According to DD-r2SCAN, Mg on Si's site next to Si on C's site in 4H-SiC in P63mc (on the quasi-cubic site of C and the quasi-cubic site of Si, net spin 1 μB at charge +1 and 0 μB at charge 0, in a metastable form at charge +1) (remark: one charge is never the lowest (negative U)) has a total mass-weighted distortion ΔQ (+1/0) of 0.83 amu^½ Å and a largest atomic displacement between the +1 and 0 charge states of 0.11 Å.